DFT results

- arsenic monoselenide in P-3m1: r2SCAN+rVV10 interband part of Im ε(ω) at a photon energy of 0.5 eV 14, interband part of Im ε(ω) at a photon energy of 0.75 eV 11, interband part of Im ε(ω) at a photon energy of 1 eV 15, interband part of Im ε(ω) at a photon energy of 1.25 eV 20, interband part of Im ε(ω) at a photon energy of 1.5 eV 25, interband part of Im ε(ω) at a photon energy of 2 eV 38
- FeRh6Pt2 in P42/mnm: DFT (r2SCAN) D(E_F) with spin-orbit interaction 1.19 per eV per atom, cohesive energy per atom with spin-orbit coupling (SOC) 5.24 eV atom⁻¹
- La2Ir4ZnGa3 in P-4m2: DFT (r2SCAN) magnitude of e²qQ/h at the Zn site 1.24 MHz, frequency of the uppermost Zn NQR line 0.372 MHz
- CaVF4 in I41md: hybrid DFT (HSE06) theoretical E_gap 3.4 eV